| Compound | Space group | Case | Functional | Remark | Result |
|---|---|---|---|---|---|
| Fe$_5$Pt$_4$Ni | P4/mmm | - | WC | - | density of states within about 0.2 eV of the Fermi level 0.738 states/eV per atom; spin polarisation near the Fermi level -45.34 %; largest spin moment on one atom 2.892 μB |
| ordered KLi$_2$Sb$_{0.5}$As$_{0.5}$ | Pmm2 | - | DFT-HSE06 | - | onset of strong absorption (10 per μm) 2.716 eV; reflectance at 589 nm 22.51 %; refractive index at 589 nm 2.802; extinction coefficient at 589 nm 0.093; refractive index at 193 nm 1.001; extinction coefficient at 193 nm 1.625 |
| CdGeCl$_4$ | C2/m | in the unit cell of CdGeBr$_4$ | rev-vdW-DF2 | - | bulk modulus 5 GPa |
| Pb$_3$MoO$_6$ | C2/m | -3% biaxial strain in (001), no Poisson relaxation | DFT-HSE06 | - | calculated smallest direct gap 1.868 eV; median energy of the optical transitions 5.877 eV; energy relative to the unstrained cell 19.96 meV/atom; mean in-plane stress, positive in tension -6.847 GPa |
| Ti$_3$Pt$_3$GeSi$_2$ | Imm2 | - | HLE17 | - | onset of strong absorption (10 per μm) 1.551 eV; reflectance at 589 nm 64.13 %; refractive index at 589 nm 3.849; extinction coefficient at 589 nm 4.406; refractive index at 193 nm 1.462; extinction coefficient at 193 nm 2.720 |
| Lu$_2$Cu$_2$SrPbS$_6$ | Amm2 | - | MS-PBEl | doubtful | hole mass (harmonic mean over directions) 1.213 m_e |
| CS14 | R-3m | at 4 GPa | RS-DDH | - | calculated band gap 3.6 eV |
| NiW | Pm-3m | - | DFT-PBEsol | - | density 15.44 g/cm³; mean distance to the nearest neighbour 2.568 Å; lattice constant a 2.966 Å; mean distance from the W site to its 8 nearest neighbours 2.568 Å |